Computed values

L10 VPt(110) surface, 13.2 Å film / BEEF-vdW / near-Fermi-level density of states (DOS, window half-width ≈ 0.2 eV): 1.087 states/eV per atom
Pd2Sn3(0001) surface (P63/mmc), 6.5 Å film / HISS / near-Fermi-level density of states (DOS, window half-width ≈ 0.2 eV): 0.419 states/eV per atom
V2Ir3Zn (P4/mmm) / r2SCAN+SOC / near-Fermi-level density of states (DOS, window half-width ≈ 0.2 eV): 0.882 states/eV per atom
CaRhSn2(001) surface (Cmcm), 3.7 Å film / DFT (r2SCAN) / near-Fermi-level density of states (DOS, window half-width ≈ 0.2 eV): 1.032 states/eV per atom
TiMo6(100) surface (Fmmm), 7.8 Å film / N12 / near-Fermi-level density of states (DOS, window half-width ≈ 0.2 eV): 1.024 states/eV per atom
β-ZrSi (Cmcm), (100) surface, 5.6 Å film / DFT (r2SCAN) / near-Fermi-level density of states (DOS, window half-width ≈ 0.2 eV): 0.674 states/eV per atom
HfTiMoCo(110) surface (F-43m), 8.8 Å film / DFT (PBEsol) / near-Fermi-level density of states (DOS, window half-width ≈ 0.2 eV): 1.188 states/eV per atom
IrPd5(11-20) surface (P-6m2), 6.8 Å film / DFT (r2SCAN) / near-Fermi-level density of states (DOS, window half-width ≈ 0.2 eV): 1.823 states/eV per atom
Sc4ZrAg (P4/mmm), (101) surface, 9.3 Å film / DFT (LDA) / near-Fermi-level density of states (DOS, window half-width ≈ 0.2 eV): 1.560 states/eV per atom
BaCu8P4 (P-1), (100) surface, 10.1 Å film / hybrid DFT (HSE06) / near-Fermi-level density of states (DOS, window half-width ≈ 0.2 eV): 0.286 states/eV per atom
Ti6CO2(001) surface (Pnnm), 17.8 Å film / r2SCAN+D3(BJ)-ATM / near-Fermi-level density of states (DOS, window half-width ≈ 0.2 eV): 0.678 states/eV per atom
Ba4CaZn, (101)-cut slab, about 8 Å thick (on the ordered crystal's own axes) / DFT (PBEsol) / near-Fermi-level density of states (DOS, window half-width ≈ 0.2 eV): 1.849 states/eV per atom